Calculated properties

Calculations on O substituting for N (site 1 of 8) in ScInAl2N4 (space group P3m1) (1 in 32) with HSE yield a calculated largest Eg near the Fermi energy of 1.725 eV and a calculated energy gap between occupied and unoccupied states of 0.000 eV.